Simulation summary

InMe3 adsorbed on bare β-Si3N4(10-10), coverage 0.76 per nm², reacted: split into InCH3 (on N) and 2 × CH3 (on Si), 2 In-C bonds opened by r²SCAN+rVV10 -> shortest bond from adsorbate In to surface N 2.09 Å, shortest bond from adsorbate C to surface Si 1.85 Å